First-principles data

| Compound | Symmetry | Theory | C44 [GPa] | Poisson's ratio (Voigt–Reuss–Hill average) | Longitudinal acoustic velocity (polycrystalline average) [km s⁻¹] | S-wave velocity of the polycrystalline material [km s⁻¹] | Debye temperature from elastic wave velocities [K] |
|---|---|---|---|---|---|---|---|
| BaBiSbO₆ | P312 | SevenNet-0 (machine-learned potential) | 28.46 | 0.304 | 4.212 | 2.235 | 287.7 |
| ZnZr₃C₂ | P6₃/mmc | PET-OMat-S (machine-learned potential) | 43.81 | 0.274 | 5.697 | 3.178 | 419.9 |